We ran r²SCAN+rVV10 shifted to the HSE06 gap on C13H9CdNO4 in No. 15 and found that its long-wavelength limit of the optical refractive index n∞ is 1.73, its optical dielectric constant is 3.01, its refractive index at 589 nm is 1.78, its static electronic birefringence is 0.355, its birefringence Δn at 589 nm is 0.397 and its Abbe number is 24. We ran r²SCAN shifted to the HSE06 gap on K2Zn(SO4)2 in No. 14 and found that its long-wavelength limit of the optical refractive index n∞ is 1.56, its optical dielectric constant is 2.42, its refractive index at 589 nm is 1.57, its static electronic birefringence is 0.012, its birefringence Δn at 589 nm is 0.012 and its Abbe number is 80. When Na2CeSbS4 in P2/m is calculated with r²SCAN shifted to the HSE06 gap, the long-wavelength limit of the optical refractive index n∞ is 2.43, the optical dielectric constant is 5.89, the refractive index at 589 nm is 2.60, the static electronic birefringence is 0.215, the birefringence Δn at 589 nm is 0.308 and the lowest photon energy with direct absorption coefficient α_dir ≥ 1 μm⁻¹ is 2.24 eV. When Ca2SeS in P4/nmm is calculated with r²SCAN shifted to the HSE06 gap, the long-wavelength limit of the optical refractive index n∞ is 2.19, the optical dielectric constant is 4.78, the refractive index at 589 nm is 2.28, the static electronic birefringence is 0.001, the birefringence Δn at 589 nm is 0.002 and the Abbe number is 17. When K5Nb(CN)8 in No. 82 is calculated with r²SCAN shifted to the HSE06 gap, the long-wavelength limit of the optical refractive index n∞ is 1.80, the optical dielectric constant is 3.25, the refractive index at 589 nm is 1.88, the static electronic birefringence is 0.044, the birefringence Δn at 589 nm is 0.077 and the lowest photon energy with direct absorption coefficient α_dir ≥ 1 μm⁻¹ is 2.93 eV. When FeGaF6 in R-3 is calculated with r²SCAN+U shifted to the HSE06 gap, the long-wavelength limit of the optical refractive index n∞ is 1.52, the optical dielectric constant is 2.31, the refractive index at 589 nm is 1.53, the static electronic birefringence is 0.005, the birefringence Δn at 589 nm is 0.006 and the Abbe number is 47. When CsSrAsSe4 in No. 11 is calculated with r²SCAN+rVV10 shifted to the HSE06 gap, the long-wavelength limit of the optical refractive index n∞ is 2.26, the optical dielectric constant is 5.12, the refractive index at 589 nm is 2.50, the static electronic birefringence is 0.120, the birefringence Δn at 589 nm is 0.367 and the lowest photon energy with direct absorption coefficient α_dir ≥ 1 μm⁻¹ is 2.27 eV. We ran r²SCAN+U shifted to the HSE06 gap on FeClO2 in No. 13 and found that its long-wavelength limit of the optical refractive index n∞ is 2.57, its optical dielectric constant is 6.59, its refractive index at 589 nm is 2.90, its static electronic birefringence is 1.019, its birefringence Δn at 589 nm is 1.307 and its lowest photon energy with direct absorption coefficient α_dir ≥ 1 μm⁻¹ is 2.29 eV. We ran r²SCAN shifted to the HSE06 gap on YScO2S in P21/m and found that its long-wavelength limit of the optical refractive index n∞ is 2.15, its optical dielectric constant is 4.63, its refractive index at 589 nm is 2.22, its static electronic birefringence is 0.116, its birefringence Δn at 589 nm is 0.135 and its Abbe number is 23. We ran r²SCAN+rVV10 shifted to the HSE06 gap on C2H8N4O4Se in No. 2 and found that its long-wavelength limit of the optical refractive index n∞ is 1.68, its optical dielectric constant is 2.83, its refractive index at 589 nm is 1.71, its static electronic birefringence is 0.236, its birefringence Δn at 589 nm is 0.251 and its Abbe number is 42. We ran r²SCAN+rVV10 shifted to the HSE06 gap on C6H4N6O8Pb3 in No. 15 and found that its long-wavelength limit of the optical refractive index n∞ is 1.97, its optical dielectric constant is 3.89, its refractive index at 589 nm is 2.02, its static electronic birefringence is 0.261, its birefringence Δn at 589 nm is 0.284 and its Abbe number is 28. When pyroxene CaMnGe2O6 is calculated with r²SCAN+U shifted to the HSE06 gap, the long-wavelength limit of the optical refractive index n∞ is 1.82, the optical dielectric constant is 3.31, the refractive index at 589 nm is 1.85, the static electronic birefringence is 0.055, the birefringence Δn at 589 nm is 0.059 and the Abbe number is 35. We ran r²SCAN+rVV10 shifted to the HSE06 gap on Ba2Sn3S8 in No. 12 and found that its long-wavelength limit of the optical refractive index n∞ is 2.40, its optical dielectric constant is 5.74, its refractive index at 589 nm is 2.57, its static electronic birefringence is 0.057, its birefringence Δn at 589 nm is 0.082 and its lowest photon energy with direct absorption coefficient α_dir ≥ 1 μm⁻¹ is 2.45 eV. When C7H7ClN2 in P-1 is calculated with r²SCAN+rVV10 shifted to the HSE06 gap, the long-wavelength limit of the optical refractive index n∞ is 1.80, the optical dielectric constant is 3.24, the refractive index at 589 nm is 1.85, the static electronic birefringence is 0.456, the birefringence Δn at 589 nm is 0.514 and the Abbe number is 22. We ran r²SCAN+rVV10 shifted to the HSE06 gap on C16H10S2 in No. 2 and found that its long-wavelength limit of the optical refractive index n∞ is 1.95, its optical dielectric constant is 3.80, its refractive index at 589 nm is 2.04, its static electronic birefringence is 0.231, its birefringence Δn at 589 nm is 0.290 and its Abbe number is 13. When AgBiSe2 in No. 164 is calculated with r²SCAN shifted to the HSE06 gap with spin–orbit coupling, the long-wavelength limit of the optical refractive index n∞ is 4.57, the optical dielectric constant is 20.9, the refractive index at 589 nm is 3.91, the static electronic birefringence is 0.086, the birefringence Δn at 589 nm is 1.014 and the lowest photon energy with direct absorption coefficient α_dir ≥ 1 μm⁻¹ is 1.05 eV. We ran r²SCAN+U+rVV10 shifted to the HSE06 gap on MoF5 in C2/m and found that its long-wavelength limit of the optical refractive index n∞ is 1.71, its optical dielectric constant is 2.91, its refractive index at 589 nm is 1.74, its static electronic birefringence is 0.096, its birefringence Δn at 589 nm is 0.100 and its lowest photon energy with direct absorption coefficient α_dir ≥ 1 μm⁻¹ is 3.87 eV. When YScSe3 in No. 146 is calculated with r²SCAN+rVV10 shifted to the HSE06 gap, the long-wavelength limit of the optical refractive index n∞ is 2.63, the optical dielectric constant is 6.94, the refractive index at 589 nm is 2.96, the static electronic birefringence is 0.004, the birefringence Δn at 589 nm is 0.083 and the lowest photon energy with direct absorption coefficient α_dir ≥ 1 μm⁻¹ is 2.40 eV. When Co4TeO8 in No. 2 is calculated with r²SCAN+U shifted to the HSE06 gap, the long-wavelength limit of the optical refractive index n∞ is 2.16, the optical dielectric constant is 4.66, the refractive index at 589 nm is 2.35, the static electronic birefringence is 0.364, the birefringence Δn at 589 nm is 0.559 and the lowest photon energy with direct absorption coefficient α_dir ≥ 1 μm⁻¹ is 2.41 eV. We ran r²SCAN shifted to the HSE06 gap with spin–orbit coupling on RbNaTlSb in No. 160 and found that its long-wavelength limit of the optical refractive index n∞ is 3.37, its optical dielectric constant is 11.3, its refractive index at 589 nm is 3.85, its static electronic birefringence is 0.616, its birefringence Δn at 589 nm is 1.055 and its lowest photon energy with direct absorption coefficient α_dir ≥ 1 μm⁻¹ is 0.98 eV. When CrTcO4Cl in P-1 is calculated with r²SCAN+U shifted to the HSE06 gap, the long-wavelength limit of the optical refractive index n∞ is 2.39, the optical dielectric constant is 5.73, the refractive index at 589 nm is 2.95, the static electronic birefringence is 0.190, the birefringence Δn at 589 nm is 0.852 and the lowest photon energy with direct absorption coefficient α_dir ≥ 1 μm⁻¹ is 1.89 eV. When RbInBr2 in Pmmn is calculated with r²SCAN+rVV10 shifted to the HSE06 gap, the long-wavelength limit of the optical refractive index n∞ is 1.96, the optical dielectric constant is 3.84, the refractive index at 589 nm is 2.06, the static electronic birefringence is 0.084, the birefringence Δn at 589 nm is 0.145 and the Abbe number is 11. We ran r²SCAN+U shifted to the HSE06 gap on Li7UO6 in No. 146 and found that its long-wavelength limit of the optical refractive index n∞ is 1.79, its optical dielectric constant is 3.20, its refractive index at 589 nm is 1.82, its static electronic birefringence is 0.045, its birefringence Δn at 589 nm is 0.048 and its Abbe number is 39. We ran r²SCAN+rVV10 shifted to the HSE06 gap on C24H27NO6 in No. 1 and found that its long-wavelength limit of the optical refractive index n∞ is 1.75, its optical dielectric constant is 3.08, its refractive index at 589 nm is 1.81, its static electronic birefringence is 0.262, its birefringence Δn at 589 nm is 0.316 and its Abbe number is 17. We ran r²SCAN+rVV10 shifted to the HSE06 gap on Li2In2GeSe6 in No. 9 and found that its long-wavelength limit of the optical refractive index n∞ is 2.45, its optical dielectric constant is 6.01, its refractive index at 589 nm is 2.64, its static electronic birefringence is 0.061, its birefringence Δn at 589 nm is 0.084 and its lowest photon energy with direct absorption coefficient α_dir ≥ 1 μm⁻¹ is 2.73 eV. We ran r²SCAN shifted to the HSE06 gap on MnSbS2Cl in No. 12 and found that its long-wavelength limit of the optical refractive index n∞ is 2.70, its optical dielectric constant is 7.30, its refractive index at 589 nm is 2.96, its static electronic birefringence is 0.366, its birefringence Δn at 589 nm is 0.507 and its lowest photon energy with direct absorption coefficient α_dir ≥ 1 μm⁻¹ is 2.76 eV. We ran r²SCAN shifted to the HSE06 gap on CdInIO6 in P-31c and found that its long-wavelength limit of the optical refractive index n∞ is 1.93, its optical dielectric constant is 3.74, its refractive index at 589 nm is 1.98, its static electronic birefringence is 0.049, its birefringence Δn at 589 nm is 0.045 and its Abbe number is 28. We ran r²SCAN+U+rVV10 shifted to the HSE06 gap on KLiFe2Br8 in No. 147 and found that its long-wavelength limit of the optical refractive index n∞ is 1.94, its optical dielectric constant is 3.76, its refractive index at 589 nm is 2.06, its static electronic birefringence is 0.013, its birefringence Δn at 589 nm is 0.014 and its Abbe number is 7.9. When Na2BaHfF8 in No. 10 is calculated with r²SCAN shifted to the HSE06 gap, the long-wavelength limit of the optical refractive index n∞ is 1.44, the optical dielectric constant is 2.09, the refractive index at 589 nm is 1.45, the static electronic birefringence is 0.026, the birefringence Δn at 589 nm is 0.027 and the Abbe number is 87. When BaYCuSeS2 in No. 63 is calculated with r²SCAN shifted to the HSE06 gap, the long-wavelength limit of the optical refractive index n∞ is 2.43, the optical dielectric constant is 5.90, the refractive index at 589 nm is 2.59, the static electronic birefringence is 0.077, the birefringence Δn at 589 nm is 0.091 and the lowest photon energy with direct absorption coefficient α_dir ≥ 1 μm⁻¹ is 2.66 eV. We ran r²SCAN+U shifted to the HSE06 gap on CuFe2V3O12 in No. 2 and found that its long-wavelength limit of the optical refractive index n∞ is 2.33, its optical dielectric constant is 5.42, its refractive index at 589 nm is 2.80, its static electronic birefringence is 0.316, its birefringence Δn at 589 nm is 1.135 and its lowest photon energy with direct absorption coefficient α_dir ≥ 1 μm⁻¹ is 1.90 eV. We ran r²SCAN+rVV10 shifted to the HSE06 gap on cubic CsSrCl3 in No. 221 and found that its long-wavelength limit of the optical refractive index n∞ is 1.61, its optical dielectric constant is 2.59, its refractive index at 589 nm is 1.63, its Abbe number is 47, its lowest photon energy with direct absorption coefficient α_dir ≥ 1 μm⁻¹ is 6.62 eV and its calculated onset–gap separation (E_onset − E_gap) is 0.21 eV.